When the reaction Si4H10(g) → Si2H5* + Si2H5* (dissociative adsorption; Si2H5 goes to the Si rest atom and Si2H5 to the Si adatom) at an adatom and the nearest rest atom (bare Si and bare Si) on clean (111) surface of silicon in its 2×2 adatom reconstruction (cell cross-section 1.54 nm² parallel to the surface) is calculated with transition-state theory on rev-vdW-DF2//r²SCAN+rVV10 (remark: r2SCAN+rVV10 missed its lab check on barriers), the common logarithm of the rate constant in s⁻¹ for the adsorbed reactant to cross the barrier at 400 °C is 9.9, the common logarithm of the rate constant in s⁻¹ for the adsorbed reactant to cross the barrier at 600 °C is 10.5, the common logarithm of the rate constant in s⁻¹ for the adsorbed reactant to cross the barrier at 800 °C is 10.8 and the common logarithm of the rate constant in s⁻¹ for the adsorbed reactant to cross the barrier at 1000 °C is 11.1. We ran transition-state theory on r²SCAN+rVV10 on a single Na adatom on bare InAs(110) (remark: this method missed its lab check on barriers; a lower route may have been missed; the prefactor is assumed, and may be tenfold off) and found that its site-to-site jump frequency per path along the easiest direction at 25 °C is 1.3e+07 s⁻¹, its site-to-site jump frequency per path along the easiest direction at 100 °C is 1.6e+08 s⁻¹, its site-to-site jump frequency per path along the easiest direction at 250 °C is 2.7e+09 s⁻¹ and its site-to-site jump frequency per path along the easiest direction at 400 °C is 1.3e+10 s⁻¹. When an O atom (bonded to 1 In and 3 Zn; 3.11 Å from the defect) at an O vacancy (charge +2; the missing O was bonded to 1 In, 1 Ga and 2 Zn; nearest metals Zn at 1.9 Å, Zn at 2.2 Å, Ga at 2.4 Å, In at 2.6 Å and Zn at 3.1 Å) in amorphous In-Ga-Zn oxide (In:Ga:Zn = 5:1:6) is calculated with r²SCAN (remark: such values missed their lab check; a learned potential made the glass), the NQCC C_Q for ¹⁷O is -2.83 MHz and the EFG asymmetry parameter η is 0.50. When a Ga atom (bonded to 4 O; 3.57 Å from the defect) at interstitial H (charge -1; as a hydroxyl; nearest metals Ga at 2.4 Å, Ga at 2.5 Å, In at 2.6 Å, Ga at 3.0 Å and Ga at 3.1 Å) in amorphous indium-gallium oxide (1:5 In:Ga) is calculated with r²SCAN (remark: such values missed their lab check; a learned potential made the glass; metals trap two of the electrons, and in HSE06 such forms are almost never as stable as charge +1), the quadrupole interaction constant C_Q of the ⁷¹Ga nucleus is -17.3 MHz and the EFG asymmetry parameter η is 0.65. We ran r²SCAN+rVV10 on the reaction Zn-O + H2 → Zn-H + H-O of one molecule with one Zn-O bond in ZnSnO3 glass (single site picked for low TS energy, d(Zn–O) = 2 Å, attacked Zn coordination 4 O, leaving O coordination 1 Zn + 2 Sn, angles to the bond at that O = 102°, 117°) (remark: barely checked against measurements; a learned potential made the glass; other bonds change too; probably about 0.2 eV too low, to judge by coupled cluster on molecules; the search is unsure in glasses with a metal; reducing the cations instead may be far more favourable) and found that its energy of the transition state with respect to the separated reactants (free molecule and glass) is 0.81 eV and its reaction barrier measured from the molecule's most stable state beside the bond is 0.26 eV. We ran harmonic transition-state theory on rev-vdW-DF2 on cyclo[C(CHO)CHCHCHCH]* → cyclo[C(CO)CHCHCHCH]* + H* on Rh(100) (remark: this method missed its lab check on barriers) and found that its log10(k1/s⁻¹), forward step, T = 200 °C is 6.7, its log10(k1/s⁻¹), forward step, T = 300 °C is 7.8, its log10(k1/s⁻¹), forward step, T = 400 °C is 8.6 and its log₁₀(k_−1/s⁻¹), reverse step, per site with θ = 1 for each reacting adsorbate, T = 300 °C is 6.6. When W on Hf's site next to a vacancy of Zr in HfZrO4 (Pc) (polar orthorhombic phase, Hf and Zr in alternate (001) planes, charge -3, spin 1/2, about C1 symmetry, nucleus: Zr with 7 O at 2.04 to 2.25 Å, 3.47 Å from the atom with the most spin) is calculated with HSE (remark: hardly checked against measurements for such a metal; the isotropic part is numerically unsure by about 3 MHz; the isotropic part lacks core polarization), the ⁹¹Zr principal hyperfine coupling constant of smallest magnitude is -11.8 MHz, the A(⁹¹Zr) principal value (middle in magnitude) is -12.7 MHz and the ⁹¹Zr principal hyperfine coupling constant of largest magnitude is -14.3 MHz. When vacancy-compensated Pr-doped Pca2₁ Hf0.5Zr0.5O2, Pr on 12.5% of cation sites and vacancies on 3.12% of O sites (no applied stress, random alloy modelled by one Hf14Zr14Pr4O62 SQS, single-domain, axis convention: 1 the longest axis, 3 parallel to P on the fluorite-referenced branch) is calculated with HSE (remark: not checked against measurements), the stiffness coefficient C11 is 288 GPa, the stiffness coefficient C22 is 362 GPa, the stiffness coefficient C33 is 366 GPa, the stiffness coefficient C23 is 127 GPa, the stiffness coefficient C13 is 97 GPa and the stiffness coefficient C12 is 125 GPa. We ran HSE on a gallium vacancy near the interface of Al2O3 with the As-terminated (001) surface of In0.5Ga0.5As (interface 1 (Al2O3 on the upper As-terminated (001) face of In0.5Ga0.5As), 2.4 Å into In0.5Ga0.5As, bonded to 4 As) (remark: one site in one model; one charge is only metastable; includes a wider rearrangement of the stack; the carrier is trapped on other atoms nearby; not converged with the cell's size; this method missed its lab check; includes rebonding) and found that its optical (vertical) defect level for charge -3 → -2, referenced to the valence band edge of In0.5Ga0.5As is -0.10 eV, its E(q = -2, geometry of q = -3) − E(q = -2, relaxed geometry) is 0.69 eV and its ΔQ = (Σ mi ΔR_i²)^½ between charge states -2 and -3 is 31.6 amu^½ Å. When the transition state of the gas-phase protolysis TaH3Cp2 + HI → TaH2Cp2I + H2 (on the singlet potential energy surface) is calculated with ωB97X-D3(BJ), the incipient H–H bond length is 0.77 Å and the forming H···H Mayer bond order is 0.83. When an In atom (bonded to 4 O; 3.41 Å from the defect) at an O vacancy with one H 2.5 Å away (charge -1; as H on metal; the missing O was bonded to 2 In, 1 Ga and 1 Zn; the metals nearest to the vacant site are In at 1.6 Å, Ga at 1.7 Å, Zn at 2.3 Å, In at 2.6 Å and In at 3.5 Å) in amorphous 2:3:1 indium-gallium-zinc oxide is calculated with r²SCAN (remark: not checked against measurements; a learned potential made the glass; metals trap two of the electrons, and in HSE06 such forms are almost never as stable as charge +1; without the cell's charged background, about 0.2 eV higher per unit of positive charge; with the core hole its sign may differ), the In 1s binding energy shift without final-state effects, relative to the In average in the defect-free film is 0.40 eV and the initial-state indium 1s core-electron binding energy minus that of the same atom without the defect is -0.11 eV. When 2H-WS2 (P63/mmc) with a substitutional Os_W density of 7.7×10²⁰ cm⁻³ (4.17% of the W sublattice) (bulk layered material, dopants in the neutral charge state, periodically repeated, pristine-host r2SCAN+rVV10 cell, C2v (mm2) point symmetry at the dopant site, without SOC) is calculated with TASK on r²SCAN+rVV10 geometries (remark: not checked against measurements; other states lie between the host-like edges), the computed change in Eg with doping (host-like valence edge to host-like conduction edge) is 0.147 eV. We ran rev-vdW-DF2 on Ru(acac)2(CO)2 adsorbed on Al-terminated RuAl(100) precovered with 14.9 Al per nm² (1.61 nm² cell, acac: acetylacetonate) (remark: the program warned about an electronic state; an adsorbed state may be short-lived; the layer is metastable) and found that its longest intra-adsorbate Ru-C bond length is 2.02 Å. When an O atom (bonded to 3 In; 3.45 Å from the defect) at an O vacancy (charge +2; the missing O was bonded to 4 In; nearest metals In at 2.1 Å, In at 2.1 Å, In at 2.6 Å, In at 3.0 Å and In at 3.5 Å) in amorphous In2O3 is calculated with r²SCAN (remark: not checked against measurements; a learned potential made the glass; without the cell's charged background, about 0.2 eV higher per unit of positive charge; with the core hole its sign may differ), the O 1s binding energy shift without final-state effects, relative to the O average in the defect-free film is 0.03 eV and the initial-state oxygen 1s core-electron binding energy minus that of the same atom without the defect is 0.21 eV. We ran r²SCAN on Be substituting for W in WO3 (No. 14) (remark: this charge state isn't settled) and found that its beryllium Bader net charge at a total defect charge of +2 is 1.77 e, its beryllium Bader net charge at a total defect charge of +1 is 1.77 e and its beryllium Bader net charge at a total defect charge of -4 is 1.80 e. When Fe substituting for Pb in antiferroelectric PbZrO3 (Wyckoff 4g site, 4 O neighbours at a mean 2.50 Å, under the growth conditions most favourable to it, Δμ_Fe = -0.53 eV, Δμ_Pb = 0 eV) is calculated with r²SCAN with HSE06 band edges (remark: not checked against measurements), the defect formation energy at the valence band maximum (q = -3) is 11.82 eV, the defect formation energy at the valence band maximum (q = -4) is 15.64 eV and the defect formation energy E^f for a mid-gap Fermi level is 1.52 eV. When gaseous Mo(acac)2 (name: bis(acetylacetonato)molybdenum) is calculated with G0W0@ωB97X-D3(BJ)//ωB97X-D3(BJ) (remark: not checked against measurements), the binding energy of occupied level 19 counted down from the HOMO, degenerate levels counted once is 14.5 eV, the binding energy of occupied level 20 counted down from the HOMO, degenerate levels counted once is 14.9 eV, the binding energy of occupied level 21 counted down from the HOMO, degenerate levels counted once is 15.1 eV, the binding energy of occupied level 22 counted down from the HOMO, degenerate levels counted once is 16.0 eV, the binding energy of occupied level 23 counted down from the HOMO, degenerate levels counted once is 16.1 eV and the binding energy of occupied level 24 counted down from the HOMO, degenerate levels counted once is 16.5 eV. When an O atom (neighbours In at 2.08 Å (which has 5 O), In at 2.09 Å (5 O), In at 2.24 Å (6 O); 2.63 Å from the defect) at an O vacancy (charge +2; the missing O was bonded to 2 In and 1 Ga; nearest metals Ga at 2.1 Å, In at 2.3 Å, In at 2.4 Å, In at 3.4 Å and In at 3.6 Å) in amorphous indium-gallium oxide (2:1 In:Ga) (convolved with a 1 eV broadening function, energies calibrated on the observed peak of ZnO) is calculated with r²SCAN with half a core hole (remark: not checked against measurements; a learned potential made the glass), the maximum cross-section σ_max of the 1st of 4 O K-edge absorption peaks is 1.09 Mb, the maximum cross-section σ_max of O K-edge absorption peak 2 of 4 is 0.93 Mb, the photoabsorption cross-section σ at the 3rd of 4 O K-edge peaks is 0.43 Mb and the O K-edge XAS peak cross-section (peak 4 of 4) is 0.43 Mb. We ran DD-RSH-CAM on P on O's site in rutile TiO2 (P42/mnm) (remark: this charge state isn't settled) and found that its displacement of P from the lattice site in charge state +7 is 1.68 Å. When an interstitial Na atom neighboring N substituting for O in low quartz (SiO2) (charge +1, spin 1/2, about C1 symmetry, nucleus: O with 2 Si at 1.60 to 1.62 Å, 2.68 Å from the atom with the most spin) is calculated with HSE, the ¹⁷O isotropic hyperfine coupling constant is -2.36 MHz, the ¹⁷O anisotropic HFCC A_aniso (A∥ = A_iso + 2A_aniso) is -7.02 MHz, the quadrupolar coupling constant χ of oxygen-17 is -5.07 MHz, the EFG asymmetry parameter η is 0.33, the Voronoi spin population of the atom is 0.036 electrons and the net s-electron spin within the atom's projector augmented-wave sphere is 0.001 electrons. When interstitially incorporated Zn in amorphous Ir45Ta55 (relaxation started from the biggest holes in the network, averaged over sites) is calculated with r²SCAN (remark: this method missed its lab check; a learned potential made the glass; other atoms move most in some hops; single hops understate the barrier to diffusion), the lowest hopping barrier (single jump) is 1.37 eV. When F substituting for O neighboring Ba substituting for Hf in baddeleyite-type HfO2 (O site with Hf coordination number 3 and average bond distance 2.08 Å, supercell moment 1 μB for charge 0, 0 μB for charge -1) is calculated with DD-r²SCAN + one-dimensional multiphonon theory with HSE06 coupling (remark: one charge is never the lowest (negative U); the host also self-traps holes; from an extrapolated curve; near or past the s-wave limit, so it only shows fast capture; such values missed their lab check badly, and real capture can be far faster), the direct multiphonon hole capture cross-section at 300 K, charge state -1 is 8.5e-15 cm². When substitutional nitrogen (N_O) near the interface in an amorphous Al2O3-on-InGaZn4O7 stack, both layers amorphous (layer: amorphous InGaZn4O7, distance from interface 1: 1.0 Å, bonded atoms: 1 Al + 2 Ga + 1 Zn) is calculated with TASK (remark: one site in one model; a metastable level in HSE06; the glass itself may hold the carrier; the same calculation in HSE06 missed its lab check), the E(0/-1) − EV, with EV of amorphous InGaZn4O7 is 0.40 eV. When the Ni adatom on Ni/Si-terminated δ-Ni2Si(101) (ideal cut, lowest-energy termination) is calculated with r²SCAN + transition-state theory with r²SCAN vibrations (remark: this method missed its lab check on pure metals' adatoms; may include the magnetism of the slab's underside; uses lower magnetic states in which it wasn't relaxed), the log10 of the [010]-direction defect diffusion coefficient in cm²/s at 300 °C is -8.0, the log₁₀ δD (surface mass transport, cm³/s, 100 °C, along [010], stoichiometric) is -27.4, the log₁₀ δD (surface mass transport, cm³/s, 300 °C, along [010], stoichiometric) is -21.5 and the log₁₀ δD (surface mass transport, cm³/s, 400 °C, along [010], stoichiometric) is -19.9. When a Si dangling bond (backed by three N) with added Br near the interface of SiO2 on Si3N4 (6.8 Å into the amorphous Si3N4 from interface 1) is calculated with HSE (remark: one site in one model; a metastable level; a lower structure may be missing; the passivant doesn't stay bonded at the defect; the defect moves or rebonds away from this site; a nearby site is lower; a lower state of another sort isn't counted; its rebonding leaves an atom further out short of a bond; this method missed its lab check), the E(+2/+1) − EV, with EV of amorphous Si3N4 is 1.24 eV. When F substituting for O in cubic Sc2O3 (total magnetic moment 1 μB for q = 0 and 0 μB for q = -1) is calculated with HISS (remark: such values missed their lab check), the vertical absorption energy for exciting an electron from the defect at charge -1 to the conduction band is 1.55 eV and the vertical luminescence energy for valence-band hole capture, initial defect charge -1 is 5.10 eV. We ran HSE06 on r²SCAN geometries on Mo interstitial migration in IrO2 (No. 136) (remark: not checked against measurements; a hybrid on so coarse a k-mesh is unreliable in a metal) and found that its migration energy along [001] is 0.34 eV. We ran r²SCAN on HSE06 geometries on Zn on Al's site next to Zr on Al's site in alpha-Al2O3 (R-3c) (charge +1, spin 1/2, about C1 symmetry, nucleus: Al with 6 O at 1.85 to 1.96 Å, 1.93 Å from the atom with the most spin) and found that its quadrupole coupling constant CQ(²⁷Al) is 3.36 MHz and its Voronoi spin population of the atom is -0.005 electrons. When the O atom (of those within 4 Å) whose 1s level changes most at an O vacancy (charge 0) in amorphous 1:3:2 indium-gallium-zinc oxide is calculated with LAK with a full core hole on r²SCAN geometries (remark: such values missed their lab check; a learned potential made the glass; some sites include a lasting rearrangement of the glass), the 1σ spread of the O K-edge absorption centroid over 32 sites is 0.21 eV, the E_centroid (O K-edge XAS, 528–548 eV, 1 eV broadening, calibrated to expt. ZnO peak, avg. of the 10 sites bonded to 2 Ga + 1 Zn) is 538.69 eV, the E_centroid (O K-edge XAS, 528–548 eV, 1 eV broadening, calibrated to expt. ZnO peak, avg. of the 5 sites bonded to 1 Ga + 3 Zn) is 538.69 eV, the center of gravity of the O K-edge absorption from 528 to 548 eV (mean of the 4 sites coordinated to 1 In, 2 Ga and 1 Zn, with 1 eV broadening, energy scale calibrated to the measured ZnO peak) is 538.54 eV and the center of gravity of the O K-edge absorption from 528 to 548 eV (mean of the 3 sites coordinated to 1 In, 1 Ga and 1 Zn, with 1 eV broadening, energy scale calibrated to the measured ZnO peak) is 538.57 eV. We ran rev-vdW-DF2 on the reaction Hf(N(CH3)2)3(NH2)(Cp)* → Hf(N(CH3)2)3(Cp)* + NH2* on Hf/N-terminated HfN(100) (remark: this method missed its lab check; only an estimate, as no saddle converged) and found that its activation barrier relative to the adsorbed reactant is 0.90 eV. When a Ga atom (neighbours O at 1.83, 1.84, 1.84 and 1.88 Å; nearest metal Ga at 2.77 Å; 2.72 Å from the defect) at an O vacancy holding one H (charge 0; as H on metal; the missing O was bonded to 2 In and 2 Zn; nearest metals Zn at 1.7 Å, Zn at 1.8 Å, Ga at 2.7 Å, In at 2.7 Å and Ga at 3.3 Å) in amorphous InGaZnO4 (cooled at 270 K/ps) is calculated with r²SCAN (remark: a learned potential made the glass; it may ionize in a larger cell; this form is never the stable one in HSE06), the s-channel spin population in the atom's projector augmented-wave sphere is 0.005 electrons, the on-site p spin magnetisation within the PAW radius is 0.005 electrons and the net spin of d character in the atom's projector augmented-wave sphere is 0.001 electrons. When an O self-interstitial neighboring In substituting for Ga in monoclinic Ga2O3 (charge -1, spin 1/2, on the Ga site with 6 O at a mean 2.00 Å, about C1 symmetry, nucleus: In with 7 O at 2.10 to 2.29 Å, part of the defect, 2.29 Å from the atom with the most spin) is calculated with DD-PBE0 on HSE06 geometries (remark: this charge is never the stable one; the isotropic part lacks core polarization), the indium-115 isotropic HFC constant is -162 MHz and the ¹¹⁵In dipolar hyperfine coupling T (A∥ = A_iso + 2T) is -4.74 MHz.